{"compound": "(101)-oriented alpha-cristobalite SiO2 with 4.9 Q3 Si-OH surface sites per nm²", "system": "band of the umbrella of CH3 bonded to two Al (one mode per cell) at the reacting site after the step O-SiMe3* + Al2Me6 → O-Al2Me5* + SiMe4 (earlier: SiMe3(NMe2) binds at O-H and loses NMe2 as HNMe2), 1.6 nm² cell", "method": "PBEsol", "remark": "such values missed their lab check in r2SCAN+rVV10; the product may have lower forms", "harmonic normal-mode frequency [1/cm]": 876}